DFT results

Compound, Symmetry, Method, Lowest zone-center optical phonon frequency (negative if imaginary) [cm-1]
Al1 Mn1 Nb1 Pt1, No. 216, DFT-PBEsol, 149.2